First-principles data

With r2SCAN+rVV10, we obtain for Im-3m Li(100) on Pm-3m TiIr3(100) a work of separation of 3.30 J/m², a shortest interatomic distance across the interface of 2.55 Å and a contact potential difference (CPD) of -2.08 eV.
With r2SCAN+rVV10, we obtain for R-3m CaCN2(01-12) on P63/mmc Li3As(0001) a work of separation of 0.715 J/m², a shortest interatomic distance across the interface of 1.99 Å and an interface dipole (ID) of -0.114 eV.